First-principles data

compound  symmetry  method  HSE06 band gap reduction due to spin-orbit coupling [eV]
HgBiSb  C2/m, monoclinic  HSE06 with spin-orbit coupling  0.00
Ba3In4Bi4  Immm  HSE06 with spin-orbit coupling  0.00
BiScSe  P4/nmm, tetragonal  HSE06 with spin-orbit coupling  0.00
Au3InBi2  R-3m, rhombohedral  HSE06 with spin-orbit coupling  0.00
CuAsTe  Pnma  HSE06 with spin-orbit coupling  0.00
Bi4Te3S3  R3m  HSE06 with spin-orbit coupling  0.74
Th3BSe2  C2/m, monoclinic  HSE06 with spin-orbit coupling  0.00
α-Sb2Te3  -  HSE06 with spin-orbit coupling  0.43
SrInBi  P4/nmm, tetragonal  HSE06 with spin-orbit coupling  0.00
CsAu2Bi2  P21/m, monoclinic  HSE06 with spin-orbit coupling  0.00